Compound & Symmetry & Case & Theory & Relative change in the (0001) interplanar spacing [%] \\
\hline
BiNiO3 & R3c & +0.5% biaxial strain in the (0001) plane & DFT (PBEsol) & -0.576 \\
ordered Cd$_{0.25}$Mg$_{0.75}$S$_{0.75}$Te$_{0.25}$ & #156 & +1% equibiaxial strain in (0001) & r2SCAN meta-GGA & -0.877 \\
rhombohedral Sb & #166 & +0.75% equibiaxial strain in (0001) & DFT (PBEsol) & -0.800 \\
MgTi$_{4}$O$_{8}$ & #166 & +1.5% equibiaxial strain in (0001) & DFT (PBEsol) & -1.100 \\
ordered CdSe$_{0.5}$Te$_{0.5}$ & #160 & -3% equibiaxial strain in (0001) & DFT (PBE) & 2.479 \\
ordered TiS$_{1.5}$Se$_{0.5}$ & #156 & +1.5% equibiaxial strain in (0001) & rev-vdW-DF2 & -0.929 \\
Sn$_{2}$HgSeTe$_{2}$ & #164 & -1% equibiaxial strain in (0001) & DFT (PBE) & 1.369 \\
In$_{2}$PI & #156 & -0.8% equibiaxial strain in (0001) & PBE+D3(BJ) & 0.501 \\
PtNiAl3 & P3m1 & +2% biaxial strain in the (0001) plane & DFT (PBE) & -0.898 \\
ordered W$_{0.25}$Mo$_{0.75}$Te$_{2}$ & #187 & +1.2% equibiaxial strain in (0001) & rev-vdW-DF2 & -0.611 \\
SrCd$_{2}$As$_{2}$ & #164 & -1.2% equibiaxial strain in (0001) & DFT (PBEsol) & 0.855 \\
CuAlTi$_{2}$O$_{6}$ & #146 & -0.75% equibiaxial strain in (0001) & r2SCAN meta-GGA & 0.585 \\
InGa$_{4}$AlP$_{6}$ & #146 & -2% equibiaxial strain in (0001) & DFT (PBEsol) & 0.932 \\
ordered AlSe$_{0.5}$S$_{0.5}$ & #187 & -1.5% equibiaxial strain in (0001) & PBE+D3(BJ) & 0.739 \\
GaAlSbBi & #156 & +1.5% equibiaxial strain in (0001) & DFT (PBE) & -0.599 \\
TiMoS$_{3}$Se & #156 & -0.75% equibiaxial strain in (0001) & rev-vdW-DF2 & 0.322 \\
ordered Ge$_{0.875}$Si$_{0.125}$C & #156 & -0.8% equibiaxial strain in (0001) & rev-vdW-DF2 & 0.108 \\
CoNi$_{3}$ & #166 & +1.5% equibiaxial strain in (0001) & DFT (PBEsol) & -0.816 \\
WMoSeTe3 & P3m1 & +1% biaxial strain in the (0001) plane & rev-vdW-DF2 & -0.490 \\
InGaO$_{3}$ & #155 & +1% equibiaxial strain in (0001) & DFT (PBEsol) & -0.926 \\
ε-InSe & - & +1% equibiaxial strain in (0001) & PBE+D3(BJ) & -0.768 \\
CdMn3Te4 & R3m & +2.4% biaxial strain in the (0001) plane & DFT (PBE) & -2.174 \\
BaPt$_{5}$ & #191 & -1% equibiaxial strain in (0001) & r2SCAN meta-GGA & 0.822 \\
Sb$_{2}$Se$_{2}$Te & #166 & +2% equibiaxial strain in (0001) & PBE+D3(BJ) & -2.210 \\